Ag2AuTlTiSe4 (P-42m) by HSE06 => density 6.249 g/cm3, average nearest-neighbor distance 2.580 angstrom, lattice parameter a 6.491 angstrom, length of lattice vector c 6.185 angstrom, mean distance d_avg of the 4 nearest atoms from the Se site 2.608 angstrom
InAgSe2 (P2/m) by r2SCAN => density 6.363 g/cm3, average nearest-neighbor distance 2.633 angstrom, lattice parameter a 6.853 angstrom, b 4.019 angstrom, length of lattice vector c 7.216 angstrom, interaxial angle β in the conventional cell 91.65 °; vs measured: InAgSe2 (chalcopyrite, I-42d): density 5.81 g/cm³ (X-ray)
tetragonal Na₃ReO₄ (I4̄2m) by r2SCAN => density 4.735 g/cm3, average nearest-neighbor distance 2.016 angstrom, lattice parameter a 5.644 angstrom, length of lattice vector c 7.028 angstrom, mean distance d_avg of the 4 nearest atoms from the Na site 2.351 angstrom
rhombohedral In₂Ga₅As₇ (R3m) by r2SCAN => density 5.368 g/cm3, average nearest-neighbor distance 2.474 angstrom, lattice parameter a 4.095 angstrom, length of lattice vector c 70.48 angstrom, mean distance d_avg of the 4 nearest atoms from the As site 2.512 angstrom
tetragonal Au₃PtGa₄ (P4/mmm) by r2SCAN => density 13.29 g/cm3, average nearest-neighbor distance 2.760 angstrom, lattice parameter a 3.436 angstrom, Au-site bond distance averaged over the first neighbor shell 2.953 angstrom
rhombohedral LaFBrI (R3m) by HSE06+D3 => density 5.085 g/cm3, average nearest-neighbor distance 2.834 angstrom, lattice parameter a 4.246 angstrom, length of lattice vector c 22.88 angstrom, mean distance d_avg of the 3 nearest atoms from the La site 2.452 angstrom
trigonal KGeO₆I (P312) by r2SCAN => density 4.196 g/cm3, average nearest-neighbor distance 1.987 angstrom, lattice parameter a 5.028 angstrom, length of lattice vector c 6.048 angstrom, mean distance d_avg of the 6 nearest atoms from the K site 2.739 angstrom
tetragonal Sc₂Ag₄Cu₂B (I4/mmm) by r2SCAN => density 7.593 g/cm3, average nearest-neighbor distance 2.317 angstrom, lattice parameter a 6.046 angstrom, length of lattice vector c 7.887 angstrom, Ag-site bond distance averaged over the first neighbor shell 2.243 angstrom